Calculated properties

* Al1 As4 Ga1 In3 P1 (space group #5): MACE-MPA-0 (machine-learned potential) bulk modulus 61 GPa
* Ag1 Rh2 Se4 (space group #141): SCAN+rVV10 density of states within about 0.4 eV of the Fermi energy 0.487 states/eV per atom
* Au6 Bi2 Ge1 (space group #164): r2SCAN meta-GGA density of states within about 0.2 eV of the Fermi energy 0.323 states/eV per atom
* Ge2 Nb2 Ta1 (space group #127), indium-on-germanium substitution (In$_{Ge}$), 1 in 12: r²SCAN+SOC density of states within about 0.4 eV of the Fermi energy 0.485 states/eV per atom
* Al3 Cu4 W1, (110)-oriented slab, about 8 Å thick, with Ir for the outermost Al: BEEF-vdW density of states within about 0.2 eV of the Fermi energy 0.562 states/eV per atom
* As1 Fr1 H1 (space group #12): r2SCAN meta-GGA a 12.35 Å, b-axis lattice constant 5.808 Å, unit-cell parameter c 5.223 Å, D$_{calc}$ 5.307 g/cm^3, average nearest-neighbour interatomic distance 2.088 Å, conventional-cell β 92.48 °
* tin dioxide (SnO$_2$) (space group #227), (001) slab, 4.5 Å film: HSE06@PBE theoretical bandgap energy 2.8 eV [experiment: bulk SnO2 (P42/mnm): band gap = 3.6 eV (bulk)]
* Hf1 In2 O7 Si1 (space group #8): mBEEF (remark: doubtful: it includes the strain energy of another functional's geometry) formation energy from the elements -2.7 eV/atom
* Cd2 Mg1 Te3(110) surface (space group #36), 13.5 Å film: HSE06 hybrid DFT theoretical bandgap energy 2.5 eV
* Ga1 Pt1 Rh2 Sc4 (space group #166), aluminum-on-gallium substitution (Al$_{Ga}$), 1 in 4: HSE06 hybrid DFT density of states within about 0.4 eV of the Fermi energy 0.387 states/eV per atom
* Al25 P27 Te2 (space group #160), far pair: optPBE-vdW (remark: doubtful) pair interaction energy (negative = attractive) -0.146 eV
* WMo2Se2Te4 (space group P-6m2), neutral Mo-on-W antisite, 36-atom cell, from the pure elements: HSE06 hybrid DFT (remark: doubtful: it includes the strain energy of another functional's geometry) E$_{form}$ -0.4 eV
* N1 Zr4, (110)-oriented slab, about 11 Å thick, with Sn for the outermost Zr: HSE06 hybrid DFT theoretical bandgap energy 0.0 eV
* Ir2 La1 Sb1 Sn1 (space group #129): HISS+SOC density of states within about 0.2 eV of the Fermi energy 0.359 states/eV per atom
* Cl4 Cu2 K1 Li1(010) surface (space group #23), 11.0 Å film: HISS theoretical bandgap energy 4.8 eV
* C1 Ge8 Si1 (space group #44), antimony-on-silicon substitution (Sb$_{Si}$), 1 in 5: r2SCAN meta-GGA a 3.866 Å, b-axis lattice constant 3.864 Å, unit-cell parameter c 27.39 Å, doped-site bond distance d$_{avg}$, averaged over the 4 nearest neighbours 2.605 Å, relative change in mean atomic volume 1.674 %